Calculated properties

We ran LAK on r²SCAN geometries on an In atom (bonded to 5 O; 3.44 Å from the defect) at an O vacancy (charge 0; the missing O was bonded to 3 In and 1 Zn; nearest metals In at 1.5 Å, In at 2.0 Å, Zn at 2.8 Å, In at 2.8 Å and In at 3.3 Å) in amorphous InGaZnO4 of low density (5.24 g/cm³) (remark: such values missed their lab check, which had only other elements; a learned potential made the glass; the sign means little, as η is near 1) and found that its quadrupole coupling C_Q of ¹¹⁵In is 81 MHz.